r2SCAN predicts that the Hg_Cu defect in delafossite YCuO2 (space group R-3m, No. 166) (1 in 7) has an energy of substitution of 1.71 eV.

PET-OMat-S (machine-learned potential) gives the Hf_Ta defect (site 1 of 2) in TaIr (space group Pmma, No. 51) (1 in 12) an energy of substitution of -0.39 eV.

r2SCAN+D3(BJ) gives the Ti_Sn defect in NiAs-type SnCu (space group P63/mmc, No. 194) (1 in 16) an energy of substitution of 0.76 eV.

PBEsol gives the Sn_Pd defect in Pd3Te8 (space group R-3, No. 148) (1 in 9) an energy of substitution of 1.19 eV.

PBEsol predicts that the Sn_Nb defect (12-fold site) in Nb5Te4 (space group I4/m, No. 87) (1 in 15) has an energy of substitution of 1.55 eV.

PBEsol predicts that the Te_S defect (4-fold site) in V3S4 (trivanadium tetrasulfide) (space group P63/m, No. 176) (1 in 16) has an energy of substitution of 1.45 eV.

r2SCAN gives the Li_Cu defect (site 3 of 4) in ordered Mg0.75Zn0.25Cu2 (space group Cm, No. 8) (1 in 24) an energy of substitution of 0.25 eV.

N12 gives the Co_Cd defect in chalcopyrite cadmium tin arsenide (1 in 8) (remark: doubtful: it includes the strain energy of another functional's geometry) an energy of substitution of 0.92 eV.